Simulation summary

LiLa2FeO6 [C2/m]
functional: r2SCAN+U
calculated energy gap: 1.74 eV

rhombohedral Rh3Sb2Te6 [No. 148]
functional: DFT (r2SCAN)
calculated energy gap: 0.00 eV

orthorhombic ordered Ba0.5Sr0.5H2 [No. 26]
functional: rev-vdW-DF2
calculated energy gap: 2.97 eV

TlF [Pbcm]
functional: hybrid DFT (HSE06)
calculated energy gap: 3.58 eV